Calculated properties

Within DFT (r2SCAN), PtPdNi4 (space group Pmmm, #47) is found to have a Ni 3d PDOS at EF (states/eV/Ni atom) of 1.28, a Pd 4d PDOS at EF (states/eV/Pd atom) of 0.66 and a Pt 5d PDOS at EF (states/eV/Pt atom) of 0.50.
Within DFT (r2SCAN), Pt2CoCaSi2 (space group Cmmm, #65) is found to have a Ca 3d PDOS at EF (states/eV/Ca atom) of 0.28, a Co 3d PDOS at EF (states/eV/Co atom) of 0.46, a Pt 5d PDOS at EF (states/eV/Pt atom) of 0.20 and a Si 3p PDOS at EF (states/eV/Si atom) of 0.24.
Zn6AuPd (space group C2/m, #12) was studied in DFT (r2SCAN), where its Pd 4d PDOS at EF (states/eV/Pd atom) equals 0.13, its Au 5d PDOS at EF (states/eV/Au atom) equals 0.046 and its Zn 3d PDOS at EF (states/eV/Zn atom) equals 0.005.
Within DFT (r2SCAN), AgNiLa6 (space group I4/mmm, #139) is found to have a La 5d PDOS at EF (states/eV/La atom) of 1.03, a La 4f PDOS at EF (states/eV/La atom) of 0.12, a Ni 3d PDOS at EF (states/eV/Ni atom) of 0.72 and an Ag 4d PDOS at EF (states/eV/Ag atom) of 0.077.
LaIr2GeAs (space group P4/nmm) was studied in DFT (r2SCAN), where its La 5d PDOS at EF (states/eV/La atom) equals 0.49, its La 4f PDOS at EF (states/eV/La atom) equals 0.058, its Ir 5d PDOS at EF (states/eV/Ir atom) equals 0.28, its Ge 4s PDOS at EF (states/eV/Ge atom) equals 0.021, its Ge 4p PDOS at EF (states/eV/Ge atom) equals 0.22 and its As 4s PDOS at EF (states/eV/As atom) equals 0.065.
Ga2Ir3Nb (space group P4/mmm, #123) was studied in DFT (r2SCAN), where its Nb 4d PDOS at EF (states/eV/Nb atom) equals 0.68, its Ir 5d PDOS at EF (states/eV/Ir atom) equals 0.24, its Ga 4s PDOS at EF (states/eV/Ga atom) equals 0.011 and its Ga 4p PDOS at EF (states/eV/Ga atom) equals 0.073.
WRhPt4 (space group Pmmm) was studied in DFT (r2SCAN), where its W 5d PDOS at EF (states/eV/W atom) equals 0.62, its Rh 4d PDOS at EF (states/eV/Rh atom) equals 1.25 and its Pt 5d PDOS at EF (states/eV/Pt atom) equals 0.48.
GdYbCd2 (space group Fm-3m) was studied in DFT (r2SCAN), where its Gd 5d PDOS at EF (states/eV/Gd atom) equals 0.85, its Gd 4f PDOS at EF (states/eV/Gd atom) equals 0.038, its Yb 5d PDOS at EF (states/eV/Yb atom) equals 0.49, its Yb 4f PDOS at EF (states/eV/Yb atom) equals 1.12 and its Cd 4d PDOS at EF (states/eV/Cd atom) equals 0.009.
LaAuCd (space group P-62m) was studied in DFT (r2SCAN), where its La 5d PDOS at EF (states/eV/La atom) equals 1.32, its La 4f PDOS at EF (states/eV/La atom) equals 0.17, its Au 5d PDOS at EF (states/eV/Au atom) equals 0.058 and its Cd 4d PDOS at EF (states/eV/Cd atom) equals 0.009.
Within DFT (r2SCAN), MoRh5 (space group Cmmm) is found to have a Mo 4d PDOS at EF (states/eV/Mo atom) of 0.55 and a Rh 4d PDOS at EF (states/eV/Rh atom) of 0.73.
Within DFT (r2SCAN), InRuSc (space group Cmcm, #63) is found to have a Sc 3d PDOS at EF (states/eV/Sc atom) of 0.24, a Ru 4d PDOS at EF (states/eV/Ru atom) of 0.18, an In 5s PDOS at EF (states/eV/In atom) of 0.033 and an In 5p PDOS at EF (states/eV/In atom) of 0.10.
Within DFT (r2SCAN), Ta5Mo4Mn (space group P4/mmm) is found to have a Ta 5d PDOS at EF (states/eV/Ta atom) of 0.30, a Mo 4d PDOS at EF (states/eV/Mo atom) of 0.53 and a Mn 3d PDOS at EF (states/eV/Mn atom) of 0.53.
Within DFT (r2SCAN), Sm3PmCe2N6 (space group C2/m, #12) is found to have a Ce 5d PDOS at EF (states/eV/Ce atom) of 0.18, a Ce 4f PDOS at EF (states/eV/Ce atom) of 1.53, a Pm 5d PDOS at EF (states/eV/Pm atom) of 0.25, a Sm 5d PDOS at EF (states/eV/Sm atom) of 0.25 and a N 2p PDOS at EF (states/eV/N atom) of 0.041.
SnCuBi2S5 (space group Cmc2_1, #36) was studied in DFT (r2SCAN), where its Bi 6s PDOS at EF (states/eV/Bi atom) equals 0.013, its Bi 6p PDOS at EF (states/eV/Bi atom) equals 0.13, its Cu 3d PDOS at EF (states/eV/Cu atom) equals 0.20, its Sn 5s PDOS at EF (states/eV/Sn atom) equals 0.73, its Sn 5p PDOS at EF (states/eV/Sn atom) equals 0.063 and its S 3p PDOS at EF (states/eV/S atom) equals 0.31.
AlMo2V (space group Ama2, #40) was studied in DFT (r2SCAN), where its V 3d PDOS at EF (states/eV/V atom) equals 1.16, its Mo 4d PDOS at EF (states/eV/Mo atom) equals 0.41 and its Al 3p PDOS at EF (states/eV/Al atom) equals 0.18.
Within DFT (r2SCAN), Au3Mn (space group I4/mmm, #139) is found to have a Mn 3d PDOS at EF (states/eV/Mn atom) of 0.31 and an Au 5d PDOS at EF (states/eV/Au atom) of 0.084.
RbGdCuSe3 (space group Cmcm) was studied in r2SCAN+rVV10, where its Gd 5d PDOS at EF (states/eV/Gd atom) equals 0.11, its Gd 4f PDOS at EF (states/eV/Gd atom) equals 0.041, its Cu 3d PDOS at EF (states/eV/Cu atom) equals 0.90 and its Se 4p PDOS at EF (states/eV/Se atom) equals 0.76.
Ga3Pd5Sr2 (space group Ibam, #72) was studied in DFT (r2SCAN), where its Sr 4d PDOS at EF (states/eV/Sr atom) equals 0.33, its Pd 4d PDOS at EF (states/eV/Pd atom) equals 0.21, its Ga 4s PDOS at EF (states/eV/Ga atom) equals 0.060 and its Ga 4p PDOS at EF (states/eV/Ga atom) equals 0.50.
Within r2SCAN+rVV10, Y3AlTe (space group C2/m) is found to have an Y 4d PDOS at EF (states/eV/Y atom) of 0.61, an Al 3p PDOS at EF (states/eV/Al atom) of 0.22, a Te 5s PDOS at EF (states/eV/Te atom) of 0.006 and a Te 5p PDOS at EF (states/eV/Te atom) of 0.061.
SrAgTe2 (space group I4/mmm) was studied in r2SCAN+rVV10, where its Ag 4d PDOS at EF (states/eV/Ag atom) equals 0.001, its Sr 4d PDOS at EF (states/eV/Sr atom) equals 0.045, its Te 5s PDOS at EF (states/eV/Te atom) equals 0.011 and its Te 5p PDOS at EF (states/eV/Te atom) equals 0.18.
Within DFT (r2SCAN), Ti2Zn5Al (space group Pbam) is found to have a Ti 3d PDOS at EF (states/eV/Ti atom) of 1.42, a Zn 3d PDOS at EF (states/eV/Zn atom) of 0.014 and an Al 3p PDOS at EF (states/eV/Al atom) of 0.20.
Al2InY6 (space group Immm, #71) was studied in DFT (r2SCAN), where its Y 4d PDOS at EF (states/eV/Y atom) equals 0.68, its In 5s PDOS at EF (states/eV/In atom) equals 0.014, its In 5p PDOS at EF (states/eV/In atom) equals 0.12 and its Al 3p PDOS at EF (states/eV/Al atom) equals 0.26.
Au2Ca3As (space group P-3m1, #164) was studied in DFT (r2SCAN), where its Ca 3d PDOS at EF (states/eV/Ca atom) equals 0.40, its Au 5d PDOS at EF (states/eV/Au atom) equals 0.028, its As 4s PDOS at EF (states/eV/As atom) equals 0.039 and its As 4p PDOS at EF (states/eV/As atom) equals 0.13.
Within DFT (r2SCAN), MoFe14Ge (space group Cmmm) is found to have a Mo 4d PDOS at EF (states/eV/Mo atom) of 1.00, a Fe 3d PDOS at EF (states/eV/Fe atom) of 0.54, a Ge 4s PDOS at EF (states/eV/Ge atom) of 0.064 and a Ge 4p PDOS at EF (states/eV/Ge atom) of 0.15.